DFT results

compound; space group; theory; result
tetragonal MoTa7; P4/mmm; PBEsol; "second-order elastic constant C33 311.0 GPa; second-order elastic constant C44 65.07 GPa; Voigt-Reuss-Hill Poisson ratio ν_VRH 0.356; aggregate compressional wave velocity V_P 4.333 km/s; shear sound speed (polycrystalline) 2.047 km/s; elastic Debye temperature θ_D 265.2 K"
LuHfN; P-6m2; HSE06; "second-order elastic constant C33 250.4 GPa; second-order elastic constant C44 63.47 GPa; Voigt-Reuss-Hill Poisson ratio ν_VRH 0.220; aggregate compressional wave velocity V_P 4.529 km/s; shear sound speed (polycrystalline) 2.712 km/s; elastic Debye temperature θ_D 348.8 K"
tetragonal Al2SrSe4; I422; PBEsol; "second-order elastic constant C33 101.2 GPa; second-order elastic constant C44 23.40 GPa; Voigt-Reuss-Hill Poisson ratio ν_VRH 0.243; aggregate compressional wave velocity V_P 3.891 km/s; shear sound speed (polycrystalline) 2.267 km/s; elastic Debye temperature θ_D 252.8 K"
tetragonal W5MoTa4; P4/mmm; HSE06; "second-order elastic constant C33 426.2 GPa; second-order elastic constant C44 80.53 GPa; Voigt-Reuss-Hill Poisson ratio ν_VRH 0.358; aggregate compressional wave velocity V_P 4.705 km/s; shear sound speed (polycrystalline) 2.211 km/s; elastic Debye temperature θ_D 291.0 K"
trigonal InHfTaC; P-3m1; PBEsol; "second-order elastic constant C33 283.4 GPa; second-order elastic constant C44 109.1 GPa; Voigt-Reuss-Hill Poisson ratio ν_VRH 0.227; aggregate compressional wave velocity V_P 4.984 km/s; shear sound speed (polycrystalline) 2.961 km/s; elastic Debye temperature θ_D 385.9 K"
tetragonal Ga3CuP2Te2; P-4m2; WC; "second-order elastic constant C33 101.5 GPa; second-order elastic constant C44 34.15 GPa; Voigt-Reuss-Hill Poisson ratio ν_VRH 0.302; aggregate compressional wave velocity V_P 4.592 km/s; shear sound speed (polycrystalline) 2.444 km/s; elastic Debye temperature θ_D 282.5 K"
CdPtH6; R-3; HSE06; "second-order elastic constant C33 78.87 GPa; second-order elastic constant C44 12.93 GPa; Voigt-Reuss-Hill Poisson ratio ν_VRH 0.268; aggregate compressional wave velocity V_P 2.632 km/s; shear sound speed (polycrystalline) 1.483 km/s; elastic Debye temperature θ_D 232.1 K"
trigonal WTiSSe3; P3m1; rVV10; "second-order elastic constant C33 52.21 GPa; second-order elastic constant C44 8.51 GPa; Voigt-Reuss-Hill Poisson ratio ν_VRH 0.280"
trigonal RuNb2TiN4; P-3m1; PBEsol; "second-order elastic constant C33 717.0 GPa; second-order elastic constant C44 173.8 GPa; Voigt-Reuss-Hill Poisson ratio ν_VRH 0.274; aggregate compressional wave velocity V_P 8.270 km/s; shear sound speed (polycrystalline) 4.612 km/s; elastic Debye temperature θ_D 706.3 K"
YTiN; P4/nmm; HSE06; "second-order elastic constant C33 290.6 GPa; second-order elastic constant C44 110.5 GPa; Voigt-Reuss-Hill Poisson ratio ν_VRH 0.217; aggregate compressional wave velocity V_P 7.322 km/s; shear sound speed (polycrystalline) 4.404 km/s; elastic Debye temperature θ_D 576.3 K"
tetragonal Zr2ScMgC; P4/mmm; PBEsol; "second-order elastic constant C33 207.8 GPa; second-order elastic constant C44 73.75 GPa; unscreened plasma energy averaged over polarisation directions 3.307 eV; Drude plasma frequency for light polarized in the basal plane 3.370 eV; Drude ħω_p (c-axis component) 3.175 eV; orientation-averaged ρλ product 16.82 10⁻¹⁶ Ω m²"
rhombohedral Zn3CuSc2; R-3m; PBEsol; "second-order elastic constant C33 184.3 GPa; second-order elastic constant C44 52.01 GPa; unscreened plasma energy averaged over polarisation directions 4.211 eV; Drude plasma frequency for light polarized in the basal plane 4.294 eV; Drude ħω_p (c-axis component) 4.039 eV; orientation-averaged ρλ product 12.07 10⁻¹⁶ Ω m²"
Sr2AuO2I; R-3m; vdW-DF2; "second-order elastic constant C33 75.87 GPa; second-order elastic constant C44 12.03 GPa; Voigt-Reuss-Hill Poisson ratio ν_VRH 0.333; aggregate compressional wave velocity V_P 3.469 km/s; shear sound speed (polycrystalline) 1.738 km/s; elastic Debye temperature θ_D 194.1 K"
SrZn2InSi; I4mm; PBEsol; "second-order elastic constant C33 123.1 GPa; second-order elastic constant C44 42.24 GPa; unscreened plasma energy averaged over polarisation directions 4.495 eV; Drude plasma frequency for light polarized in the basal plane 5.122 eV; Drude ħω_p (c-axis component) 2.858 eV; orientation-averaged ρλ product 22.32 10⁻¹⁶ Ω m²"
tetragonal Ag2Ba2SeTeH2; P4mm; PBEsol; "second-order elastic constant C33 37.29 GPa; second-order elastic constant C44 27.99 GPa; Voigt-Reuss-Hill Poisson ratio ν_VRH 0.284; aggregate compressional wave velocity V_P 3.219 km/s; shear sound speed (polycrystalline) 1.767 km/s; elastic Debye temperature θ_D 209.0 K"
tetragonal Ga6RhLa; P4/mmm; PBEsol; "second-order elastic constant C33 146.2 GPa; second-order elastic constant C44 40.62 GPa; Voigt-Reuss-Hill Poisson ratio ν_VRH 0.310; aggregate compressional wave velocity V_P 4.471 km/s; shear sound speed (polycrystalline) 2.347 km/s; elastic Debye temperature θ_D 296.2 K"
rhombohedral In2YCsCl6; R3; PBEsol; "second-order elastic constant C33 12.85 GPa; second-order elastic constant C44 4.76 GPa; Voigt-Reuss-Hill Poisson ratio ν_VRH 0.431; aggregate compressional wave velocity V_P 2.287 km/s; shear sound speed (polycrystalline) 0.797 km/s; elastic Debye temperature θ_D 82.55 K"
hexagonal Zn4CuHf; P6/mmm; PBEsol; "second-order elastic constant C33 192.6 GPa; second-order elastic constant C44 14.61 GPa; unscreened plasma energy averaged over polarisation directions 5.740 eV; Drude plasma frequency for light polarized in the basal plane 4.948 eV; Drude ħω_p (c-axis component) 7.062 eV; orientation-averaged ρλ product 10.86 10⁻¹⁶ Ω m²"
hexagonal MoZr2B6; P6/mmm; PBEsol; "second-order elastic constant C33 356.4 GPa; second-order elastic constant C44 228.8 GPa; Voigt-Reuss-Hill Poisson ratio ν_VRH 0.204; aggregate compressional wave velocity V_P 8.952 km/s; shear sound speed (polycrystalline) 5.459 km/s; elastic Debye temperature θ_D 846.0 K"
tetragonal RhZrMg; P4/nmm; PBEsol; "second-order elastic constant C33 98.63 GPa; second-order elastic constant C44 67.64 GPa; unscreened plasma energy averaged over polarisation directions 3.588 eV; Drude plasma frequency for light polarized in the basal plane 3.986 eV; Drude ħω_p (c-axis component) 2.617 eV; orientation-averaged ρλ product 16.52 10⁻¹⁶ Ω m²"
trigonal Ti2TaSiC4; P3m1; PBEsol; "second-order elastic constant C33 236.6 GPa; second-order elastic constant C44 59.70 GPa; Voigt-Reuss-Hill Poisson ratio ν_VRH 0.343; aggregate compressional wave velocity V_P 6.846 km/s; shear sound speed (polycrystalline) 3.349 km/s; elastic Debye temperature θ_D 483.1 K"
CaPtAgGe2; I-4m2; PBEsol; "second-order elastic constant C33 150.1 GPa; second-order elastic constant C44 30.67 GPa; Voigt-Reuss-Hill Poisson ratio ν_VRH 0.364; aggregate compressional wave velocity V_P 3.951 km/s; shear sound speed (polycrystalline) 1.829 km/s; elastic Debye temperature θ_D 229.1 K"
hexagonal V2CPb; P63/mmc; PBEsol; "second-order elastic constant C33 224.7 GPa; second-order elastic constant C44 67.27 GPa; Voigt-Reuss-Hill Poisson ratio ν_VRH 0.279; aggregate compressional wave velocity V_P 4.979 km/s; shear sound speed (polycrystalline) 2.755 km/s; elastic Debye temperature θ_D 379.7 K"
hexagonal Zn4NiCa; P-6m2; PBEsol; "second-order elastic constant C33 175.9 GPa; second-order elastic constant C44 46.37 GPa; unscreened plasma energy averaged over polarisation directions 5.542 eV; Drude plasma frequency for light polarized in the basal plane 4.905 eV; Drude ħω_p (c-axis component) 6.636 eV; orientation-averaged ρλ product 11.41 10⁻¹⁶ Ω m²"
hexagonal Y3CuSi2Al3; P-62m; PBEsol; "second-order elastic constant C33 174.2 GPa; second-order elastic constant C44 91.38 GPa; Voigt-Reuss-Hill Poisson ratio ν_VRH 0.224; aggregate compressional wave velocity V_P 6.243 km/s; shear sound speed (polycrystalline) 3.724 km/s; elastic Debye temperature θ_D 462.3 K"
Rb2Li2SeTe; P4mm; PBEsol; "second-order elastic constant C33 32.74 GPa; second-order elastic constant C44 10.05 GPa; Voigt-Reuss-Hill Poisson ratio ν_VRH 0.252; aggregate compressional wave velocity V_P 3.177 km/s; shear sound speed (polycrystalline) 1.831 km/s; elastic Debye temperature θ_D 198.1 K"
tetragonal LaBa3; P4/mmm; PBEsol; "second-order elastic constant C33 12.98 GPa; second-order elastic constant C44 14.18 GPa; Drude ħω_p (c-axis component) 2.707 eV; orientation-averaged ρλ product 24.58 10⁻¹⁶ Ω m²; basal-plane ρλ 24.70 10⁻¹⁶ Ω m²; ρλ figure of merit for c-axis transport 24.34 10⁻¹⁶ Ω m²"
WP; P-6m2; PBEsol; "second-order elastic constant C33 546.5 GPa; second-order elastic constant C44 190.8 GPa; frequency of the highest optical mode at Γ in the computed cell 405.1 cm^-1; Voigt-Reuss-Hill Poisson ratio ν_VRH 0.256; aggregate compressional wave velocity V_P 6.073 km/s; shear sound speed (polycrystalline) 3.477 km/s"
NaZn2GaO4; I-42m; PBEsol+U; "second-order elastic constant C33 113.4 GPa; second-order elastic constant C44 63.40 GPa; frequency of the highest optical mode at Γ in the computed cell 635.2 cm^-1; Voigt-Reuss-Hill Poisson ratio ν_VRH 0.360; aggregate compressional wave velocity V_P 5.791 km/s; shear sound speed (polycrystalline) 2.709 km/s"
Ta3RuCd2; P4/mmm; PBEsol; "second-order elastic constant C33 206.2 GPa; second-order elastic constant C44 94.04 GPa; Voigt-Reuss-Hill Poisson ratio ν_VRH 0.332; aggregate compressional wave velocity V_P 4.239 km/s; shear sound speed (polycrystalline) 2.128 km/s; elastic Debye temperature θ_D 273.8 K"
BaRuCuGe2; I-4m2; PBEsol; "second-order elastic constant C33 68.02 GPa; second-order elastic constant C44 46.29 GPa; unscreened plasma energy averaged over polarisation directions 3.370 eV; Drude plasma frequency for light polarized in the basal plane 3.856 eV; Drude ħω_p (c-axis component) 2.081 eV; orientation-averaged ρλ product 17.98 10⁻¹⁶ Ω m²"
hexagonal RhScSi; P-62m; PBEsol; "second-order elastic constant C33 220.5 GPa; second-order elastic constant C44 106.6 GPa; Voigt-Reuss-Hill Poisson ratio ν_VRH 0.274; aggregate compressional wave velocity V_P 6.687 km/s; shear sound speed (polycrystalline) 3.730 km/s; elastic Debye temperature θ_D 497.4 K"